Calculated properties

1. laurionite-type BaHOCl, (0 1 0) slab, 11.9 Å film: vdW-DF-cx ionization potential 5.4 eV
2. LaOAt (space group #129), 2D sheet, 2 layers: mTASK ionization potential 6.3 eV
3. CsKS (space group #129), (1 0 0) slab, 15.1 Å film: MVS ionization potential 3.1 eV
4. ZnV2O6 (space group #38), (1 1 0) slab, 7.4 Å film: vdW-DF-cx ionization potential 7.7 eV
5. FrNa2SbS4 (space group #121), (1 0 0) slab, 11.0 Å film: DFT (PBEsol) ionization potential 5.8 eV
6. BaAsF (space group #12), (0 1 0) slab, 6.7 Å film: hybrid DFT (HSE06) ionization potential 2.9 eV
7. Cs2GeCl5Br (space group #107), (1 0 0) slab, 7.3 Å film: HISS ionization potential 8.1 eV
8. HfSn4S9Se (space group #8), 2D sheet, 2 layers: DFT-LDA ionization potential 6.2 eV
9. HfZrN2O (space group #107), (1 0 0) slab, 8.0 Å film: DFT-LDA ionization potential 5.1 eV
10. KBH4 (space group P42/nmc), (100) surface, 9.3 Å film: LAK ionization potential 6.9 eV
11. Ba2PI (space group R-3m), (11-20) surface, 7.0 Å film: HSE12+SOC ionization potential 3.3 eV
12. HgGeSe (space group #31), (1 1 0) slab, 9.9 Å film: DFT (PBEsol) ionization potential 4.7 eV
13. CdGa4Bi4S (space group #160), (0 1 0) slab, 8.9 Å film: HISS ionization potential 4.8 eV
14. HfTiS2Se2, sheet: hybrid DFT (HSE06) ionization potential 6.1 eV
15. double perovskite Ca2AlNbO6, (0 1 0) slab, 10.8 Å film: DFT (PBEsol) ionization potential 6.0 eV
16. In2SnO5 (space group #63), (0 0 1) slab, 10.5 Å film: r2SCAN+rVV10 ionization potential 7.4 eV
17. Bi2SbGaTe6 (space group Pm), sheet, 1 layer: hybrid DFT (HSE06) ionization potential 5.4 eV
18. YAgSe2 (space group #113), (0 0 1) slab, 4.3 Å film: DFT (PBEsol) ionization potential 6.0 eV
19. BaCeN2 (space group #194), (11-20) slab, 9.1 Å film: DFT (PBEsol) ionization potential 1.8 eV
20. YbZn2As2 (space group P-3m1), (11-20) surface, 6.2 Å film: HISS ionization potential 4.5 eV
21. SnTaNbO6 (space group #8), (0 1 0) slab, 7.7 Å film: DFT (r2SCAN) ionization potential 6.3 eV
22. BiSeBr, neutral missing Se atom in a sheet, 36-atom cell: DFT (r2SCAN) (remark: doubtful) ionization potential 5.7 eV
23. SnO2 (space group #227), (0 0 1) slab, 6.7 Å film: DFT-LDA ionization potential 6.5 eV [experiment: SnO2 (P42/mnm): ionisation energy 7.9 eV (valence band maximum relative to vacuum)]
24. Ga2GeSe (space group #122), (1 1 0) slab, 6.1 Å film: vdW-DF-cx ionization potential 4.7 eV